| Crystal | Space group | Case | Theory | Remark | Result |
|---|---|---|---|---|---|
| In5GaTeSe5 | Cm, No. 8 | 2D sheet, 2-layer slab | HSE06+D3 | doubtful | VBM depth below vacuum 5.91 eV |
| LiHoSe2(11-20) | R-3m, No. 166 | 4.0 Å thick film | DFT-PBEsol | - | surface formation energy 0.67 J/m2 |
| HfZr2S3Se3 | - | neutral Zr vacancy (site 2 of 2) in a sheet, 27-site supercell | DFT-HSE06 | doubtful | VBM depth below vacuum 6.85 eV |
| Li4CdP2 | R-3m | neutral P-on-Cd antisite, 28-atom cell, from the pure elements | SCAN | doubtful: it includes the strain energy of another functional's geometry | defect formation energy 0.48 eV |
| TiGeTe4 | Cmc2_1, No. 36 | 2D sheet, 1 ML | rVV10 | - | electron effective mass 0.47 m0 |
| monoclinic Ag2CO3 | - | In at the Ag position, 1 of 12 replaced | DFT-PBEsol | - | unit-cell edge length a 3.187 Å; cell length b 9.694 Å; unit-cell edge length c 4.885 Å; mean dopant-site bond length (CN = 3) 2.301 Å; ΔV_atom/V_atom 1.280 % |
| InSb2Se | R3m | sheet, 3 layers | HSE06+D3(BJ) | doubtful | work function 5.38 eV |
| CuGeF6 | P-1, No. 2 | neutral F vacancy (site 2 of 3), 32-site supercell | DFT-PBEsol | - | net spin magnetization integrated over the cell 3 μ_B; maximum site-projected spin moment 0.646 μ_B |